Computed values

Q: What does DFT (LDA) give for Al5P2Sb3(100) surface (space group Imm2, no. 44) (film 8.3 angstroms in thickness) (remark: doubtful: it includes the strain energy of another functional's geometry)?
A: The E_surf is 0.79 J/m^2.

Q: What does DFT-HSE06 give for LaRuNAs(100) surface (space group P4/nmm, no. 129) (film 8.1 angstroms in thickness) (remark: doubtful: it includes the strain energy of another functional's geometry)?
A: The E_surf is 1.32 J/m^2.

Q: What does DFT-HSE06 give for the (010) surface of K2ThAu2Te4 (space group C2/m) (9.1 Å film)?
A: The E_surf is 0.47 J/m^2.

Q: What does BEEF-vdW give for cobalt pyrovanadate(110) surface (space group C2/m, no. 12) (film 9.8 angstroms in thickness) (remark: doubtful: it includes the strain energy of another functional's geometry)?
A: The E_surf is 0.36 J/m^2.

Task: estimate the DFT-PBEsol result for CaCoSi(100) surface (space group P4/nmm, no. 129) (film 9.7 angstroms in thickness).
Answer: E_surf 1.41 J/m^2

Task: estimate the PET-MAD-S 1.6 (machine-learned potential) result for TaNbMo2(110) surface (space group P4/mmm, no. 123) (film 9.0 angstroms in thickness).
Answer: E_surf 2.78 J/m^2

Task: estimate the DFT-r2SCAN result for the (101) surface of scheelite-type LuVO4 (space group I41/a) (9.0 Å film).
Answer: E_surf 1.12 J/m^2

Task: estimate the DFT-PBEsol result for TlCdCrCl6(11-20) surface (space group P312, no. 149) (film 13.0 angstroms in thickness).
Answer: E_surf 0.25 J/m^2

Q: What does DFT-r2SCAN give for Co2NiAl(100) surface (space group I-4m2, no. 119) (film 3.6 angstroms in thickness) (remark: doubtful: it includes the strain energy of another functional's geometry)?
A: The E_surf is 2.26 J/m^2.

Task: estimate the DFT-PBEsol result for the (100) surface of In2GaAsSb2 (space group I-4m2) (4.4 Å film).
Answer: E_surf 0.42 J/m^2

Q: What does DFT-r2SCAN give for the (010) surface of Fe3B (space group Pnma) (6.5 Å film)?
A: The E_surf is 2.95 J/m^2.

Q: What does DFT-PBEsol give for SrCuSF(100) surface (space group P4/nmm, no. 129) (film 13.6 angstroms in thickness)?
A: The E_surf is 0.66 J/m^2.